| Crystal | Space group | System | Theory | Remark | Result |
|---|---|---|---|---|---|
| triclinic C$_{6}$H$_{4}$F$_{4}$I$_{2}$N$_{2}$ | P$\bar{1}$, #2 | - | LDA | doubtful | m$_{h}$* (harmonic average over directions) 1.299 m₀ |
| triclinic C$_{6}$H$_{2}$B$_{2}$Cl$_{2}$Se$_{4}$ | P$\bar{1}$, #2 | at p = 2 GPa | mTASK | doubtful | m$_{h}$* (harmonic average over directions) 2.427 m₀ |
| Ca2Co2CuO5 | Amm2 | -1% biaxial strain in the (001) plane | GGA-PBEsol | - | net magnetic moment μ 0.33 Bohr magnetons per atom |
| orthorhombic Ga$_{2}$PN | Pmc2$_{1}$, #26 | - | GW (G0W0 from HSE06) | - | calculated E$_{g}$^dir 1.465 eV |
| beta-BBO (barium metaborate) | - | -1% strain applied along the [0001] axis | GGA-PBEsol | without LO-TO splitting | highest-frequency Γ mode without LO–TO splitting 1519 cm^-1 |
| hexagonal YAuO$_{2}$ | P6$_{3}$/mmc, #194 | under biaxial strain of +1% in the (0001) plane | HSE06@PBE | - | calculated E$_{g}$^dir 3.423 eV |
| hexagonal IrCo$_{5}$ | P$\bar{6}$2m, #189 | applied [1$\bar{1}$00]–[0001] shear of +2.4% | PBEsol+DMFT | - | largest long-lived d-shell local moment in the paramagnetic state 0.639 μ_B; largest instantaneous d-shell moment m$_{inst}$ 1.596 μ_B; quasiparticle mass enhancement 1.842 |
| Mg2Au2Ga | Immm | +3% biaxial strain in the (010) plane, other dimensions held | mBEEF | - | DOS within ~0.2 eV of E$_{F}$ 0.298 states/eV per atom; energy relative to the unstrained structure 20.69 meV atom⁻¹; average in-plane stress (tensile positive) 5.479 GPa |
| monoclinic CrWRh$_{10}$ | Cm, #8 | - | GGA-PBEsol | - | cell volume per atom 13.5 Å³/atom |
| tetragonal RaAgSF | P4/nmm, #129 | +1.5% strain applied along the [001] axis | HSE | - | mean transverse strain ε$_{trans}$ -0.482 % |
| hexagonal WMo$_{2}$Se$_{6}$ | P$\bar{6}$m2, #187 | - | rMGGAC | - | m$_{h}$* (harmonic average over directions) 1.155 m₀ |
| WC-type zirconium monotelluride | - | -2.4% strain applied along the [11$\bar{2}$0] axis | r²SCAN | - | mean transverse strain ε$_{trans}$ 0.664 % |
| Ti2Ru3Ni2Al3 | P4mm | - | HSE | - | DOS within ~0.2 eV of E$_{F}$ 0.172 states/eV per atom |
| orthorhombic ScBiO$_{4}$ | Cmmm, #65 | - | r²SCAN | - | m$_{h}$* (harmonic average over directions) 1.659 m₀; 50th-percentile optical transition energy 6.583 eV |
| monoclinic vanadium tribromide | C2/m, #12 | moments aligned ferromagnetically | sX-LDA | - | maximum site-projected spin moment 2.070 μ_B |
| NiRu7 | P-6m2 | -0.5% biaxial strain in the (10-10) plane | PET-OMAD-S (machine-learned potential) | - | cell volume per atom 12.9 Å³/atom |
| trigonal TiAlN$_{2}$ | P3m1, #156 | - | HSE | - | calculated band gap 0.00 eV |
| tetragonal Hf$_{4}$ZrN$_{4}$ | I4/m, #87 | - | optB88-vdW | - | ΔH$_{f}$ -1.89 eV per atom |
| cubic Rb$_{2}$AgLaCl$_{6}$ | Fm$\bar{3}$m, #225 | - | r²SCAN | - | cell volume per atom 32.4 Å³/atom |
| alpha-silver gallate | - | under biaxial strain of +0.75% in the (0001) plane | r²SCAN | - | CBM effective mass 0.34 m₀ |
| Ni5IrGe3 | Amm2 | - | HSE | - | ΔH$_{f}$ -0.32 eV per atom |
| tetragonal La$_{3}$Mn$_{2}$N$_{3}$P$_{2}$ | I4/mmm, #139 | - | MACE-MPA-0 (machine-learned potential) | without LO-TO splitting | highest-frequency Γ mode without LO–TO splitting 624 cm^-1 |
| tetragonal triiron aluminide | I4/mmm, #139 | under biaxial strain of -3% in the (001) plane | GGA-PBEsol | - | lattice strain Δd/d$_{0}$ of the (001) planes 6.554 % |
| tetragonal Hf$_{2}$OCl$_{5}$ | I4/mmm, #139 | - | WC | - | cell volume per atom 26.6 Å³/atom |